DFT results

gaseous MoCl(PMe3)2⁻, triplet, anion of: chlorobis(trimethylphosphine)molybdenum; ωB97M-V//ωB97X-D3(BJ) (remark: the singlet is spin-contaminated, so the true gap is probably about twice this); electronic energy of the singlet state with respect to the triplet state: 0.23 eV
amorphous In-Zn oxide (In:Zn = 1:1), Zn atom (bonded to 4 O; 3.19 Å from the defect) at an O vacancy holding one H (charge +1; as H on metal; the missing O was bonded to 1 In and 3 Zn; nearest metals Zn at 1.7 Å, In at 2.2 Å, Zn at 2.4 Å, Zn at 2.5 Å and In at 3.3 Å); LAK on r2SCAN geometries (remark: such values missed their lab check; a learned potential made the glass); QCC C_Q for Zn-67: -15.5 MHz
two-atom system of uncharged Cl and La in free space, for the lowest state found, signed by the polarity of the lanthanum end; scalar-relativistic r2SCAN; dipole at 0.25 Å internuclear separation: -0.33 D; dipole at 0.3 Å internuclear separation: -4.91 D; dipole at 0.35 Å internuclear separation: -0.93 D; dipole at 0.4 Å internuclear separation: -3.58 D; dipole at 0.45 Å internuclear separation: -4.47 D; dipole at 0.5 Å internuclear separation: -4.72 D
cubic Sc2O3, C_{O} center; r2SCAN (remark: the spin is unsure); number of unpaired electrons in the +4 charge state: 0.0; number of unpaired electrons in the +3 charge state: 1; number of unpaired electrons in the +2 charge state: 2; number of unpaired electrons in the +1 charge state: 1; number of unpaired electrons in the 0 charge state: 0.0; number of unpaired electrons in the -1 charge state: 1
isolated Ir adatom on W(110) with a 0.5 ML (2×1) overlayer of O occupying threefold hollow sites; transition-state theory on r2SCAN+rVV10 (remark: this method missed its lab check on barriers; the prefactor is assumed, and may be tenfold off); k_hop,2 per path, second-easiest direction (T = 25 °C): 5.7e-32 s⁻¹; k_hop,2 per path, second-easiest direction (T = 100 °C): 3.2e-23 s⁻¹; k_hop,2 per path, second-easiest direction (T = 250 °C): 2.9e-13 s⁻¹; k_hop,2 per path, second-easiest direction (T = 400 °C): 9.8e-08 s⁻¹
thermal ALD of MoSi2 on Si-terminated hexagonal MoSi2(10-11) from MoCl5, then SiH4, then H2, doses: 10 Pa for 2 s then 100 Pa for 10 s then 100 Pa for 10 s, with 5 s purges; a mean-field microkinetic model on RPBE//rev-vdW-DF2 (worse than guessing on published processes) (remark: this model missed its lab check; some by-products' volatility is assumed; saturation is unsure, as dense layers rebuild the surface; no growth of MoSi2; that may be false, as this functional puts deposition too far uphill; the amount may depend on the film's assumed reach); net Mo GPC at 300 °C: -0.031 atoms/nm²; net Si GPC at 300 °C: -0.066 atoms/nm²
(2×1) Si(100) with one hydrogen atom chemisorbed on each atom of the surface dimers, etch step (*O)(*Si)(*SiH)SiF + HF(g) + H2O(g) → (*O)(*SiH)SiF2 + *SiH + H2O(g) (HF breaking the Si-Si back bond, with H2O as the proton's relay; O inserted in one of its back bonds), computational cell spanning 1.18 nm² in the surface plane; RPBE//r2SCAN+rVV10 (remark: not checked against measurements); co-adsorption energy of the two reactant molecules (negative if bound): -0.16 eV; E_rxn (non-interacting products minus non-interacting reactants): -1.02 eV; E(adsorbed products) − E(separated reactants): -0.95 eV; E_des of the gaseous product: -0.06 eV
In-Zn-O in the amorphous phase (In:Zn at. ratio 1:5), O atom (bonded to 1 In and 2 Zn; 3.73 Å from the defect) at an O vacancy (charge 0; the missing O was bonded to 4 Zn; nearest metals Zn at 1.4 Å, Zn at 1.7 Å, Zn at 2.1 Å, Zn at 2.5 Å and Zn at 3.6 Å); LAK on r2SCAN geometries (remark: such values missed their lab check; a learned potential made the glass); C_Q (e²qQ/h) of ¹⁷O: 4.58 MHz